* RaHI (P4/nmm, No. 129): r2SCAN+rVV10 shifted to the HSE06 gap index of refraction at 589 nm for light polarized perpendicular to the c-axis 2.09, refractive index along the c axis at 589 nm 2.08
* L12 NaPb3: r2SCAN n(Pb 6s) per atom summed over filled states 1.8, mean energy of the filled lead 6s states measured from the Fermi level -8.26 eV, n(Pb 6p) per atom summed over filled states 2.4, mean energy of the filled lead 6p states measured from the Fermi level -2.27 eV
* CrVO3 (C2): HSE06 calculated direct band gap 2.88 eV
* MnFeGe (Pnma): r2SCAN electric field gradient Vzz at Mn 2.93 ×10²¹ V/m², manganese electric field gradient (EFG) asymmetry parameter 0.87, abs(CQ) for Mn 23.4 MHz, frequency of the uppermost Mn NQR line 6.32 MHz, electric field gradient Vzz at Fe -2.38 ×10²¹ V/m², iron electric field gradient (EFG) asymmetry parameter 0.17
* SrAgGa2Si (Imm2, No. 44): r2SCAN average interband contribution to Im(ε) in the 800–2500 nm range 22
* Sr2TiRuO6 (I4/m): r2SCAN net magnetization 0.20 μ_B/atom
* Mg2Pt3O8 (C2/m, No. 12): r2SCAN shifted to the HSE06 gap static refractive index n(0) 2.31, ion-clamped dielectric constant 5.32, index of refraction at 589 nm 2.41, static electronic birefringence 0.251, birefringence at a wavelength of 589 nm 0.285, Abbe number (νd) 16
* HfPd2Zn (P4/mmm, No. 123): r2SCAN resistivity × MFP, worst axis 11.7 ×10⁻¹⁶ Ω m²
* NaCuZr2F11 (P-1, No. 2): r2SCAN+U net magnetization 0.07 μ_B/atom
* YPdAgSi2 (I-4m2, No. 119): r2SCAN ε2^inter(0.5 eV) 15, ε2^inter(0.75 eV) 27, ε2^inter(1 eV) 23, ε2^inter(1.25 eV) 18, ε2^inter(1.5 eV) 15, ε2^inter(2 eV) 13
* AuInP2 (C2/m, No. 12): r2SCAN electric field gradient Vzz at In 4.06 ×10²¹ V/m², indium electric field gradient (EFG) asymmetry parameter 0.37, abs(CQ) for In 75.9 MHz, frequency of the uppermost In NQR line 12.5 MHz, electric field gradient Vzz at P -4.91 ×10²¹ V/m², phosphorus electric field gradient (EFG) asymmetry parameter 0.86
* YHfCu2 (P4/mmm, No. 123): r2SCAN n(Y 4d) per atom summed over filled states 2.2, mean energy of the filled yttrium 4d states measured from the Fermi level -2.00 eV, n(Hf 5d) per atom summed over filled states 3.2, mean energy of the filled hafnium 5d states measured from the Fermi level -2.50 eV, n(Cu 3d) per atom summed over filled states 9.6, mean energy of the filled copper 3d states measured from the Fermi level -3.57 eV
* CdSc2Se4 (Fd-3m, No. 227): r2SCAN+rVV10 n(Cd 4d) per atom summed over filled states 10, normalized first moment of the occupied Cd 4d projected density of states about the VBM -8.18 eV, n(Sc 3d) per atom summed over filled states 1.6, n(Se 4p) per atom summed over filled states 4.9, normalized first moment of the occupied Se 4p projected density of states about the VBM -2.17 eV
* CuMgGe2O6 (C2/c, No. 15): r2SCAN+U abs(CQ) for Mg 4.16 MHz, frequency of the uppermost Mg NQR line 1.17 MHz, electric field gradient Vzz at Ge -9.53 ×10²¹ V/m², germanium electric field gradient (EFG) asymmetry parameter 0.34, abs(CQ) for Ge 45.2 MHz, frequency of the uppermost Ge NQR line 7.46 MHz
* Ca2Ag15In2 (R-3m): r2SCAN electric field gradient Vzz at Ca 0.63 ×10²¹ V/m², calcium electric field gradient (EFG) asymmetry parameter 0.00, abs(CQ) for Ca 0.621 MHz, frequency of the uppermost Ca NQR line 0.133 MHz, electric field gradient Vzz at In -6.88 ×10²¹ V/m², indium electric field gradient (EFG) asymmetry parameter 0.00
* Ca2ZnGa6 (C2/m, No. 12): r2SCAN heat of formation -0.35 eV/atom